Simulation summary

Within r2SCAN, HfTa5C5 in Cm is found to have a calculated density of 14.14 g/cm^3, a decomposition energy (negative if stable) of -3 meV/atom, a cohesive energy E_c of 8.45 eV per atom and a total DOS at the Fermi energy of 0.29 per eV per atom.

Within r2SCAN, an YAl(211) slab in Pm-3m is found to have a specific surface energy of 1.26 J m-2.